[HISS] amorphous indium gallium tin oxide (In:Ga:Sn = 4:1:1 in atomic ratio) with interstitial hydrogen, Fermi level at the conduction band minimum, against ½H2 (remark: a learned potential made the glass; not checked against measurements): σ(E_f) at the most stable site across samples, q = +1 = 0.08 eV, standard deviation σ over samples of the formation energy E_f(q = -1) at each sample's most stable site, with q = -1 limited to hydride geometries = 0.20 eV